Calculated properties

formula; space group; case; theory; remark; volume [Å³ per atom]
CoNi4Cu5; P-6m2; -0.75% biaxial strain in the (0001) plane; rev-vdW-DF2; doubtful; 10.9
AlGaSb2; P3m1; -; PET-OMat-S (machine-learned potential); -; 30.1
KPb2O6I; Fm-3m, #225; -; MACE-MPA-0 (machine-learned potential); -; 16.0
2H-gallium antimonide; -; -; BLYP; -; 32.1
Ni3Zn; Pm-3m, #221; -; DFT-PBEsol; -; 10.9
Eu2CrMnAs4; Imm2; -; DFT-PBE; -; 20.8
barium indium niobate (Ba2InNbO6); P4/mmm, #123; +1% equibiaxial strain in (001); DFT-PBEsol; -; 14.4
TiVN2; R-3m, #166; -; PET-OMAD-S (machine-learned potential); -; 8.8